Computed values

Compound; Symmetry; Functional; Result
strontium palladium copper germanide SrPdCuGe2; I-4m2; DFT (r2SCAN); "shortest Cu–Ge bond length 2.50 Å; shortest Pd–Ge bond length 2.50 Å; shortest Sr–Ge bond length 3.33 Å"
CsRb3Cu2P2; Pm; r²SCAN+rVV10; "shortest Cu–P bond length 2.22 Å; shortest Rb–Cu bond length 3.47 Å; shortest Rb–P bond length 3.47 Å; shortest Cs–Cu bond length 3.53 Å"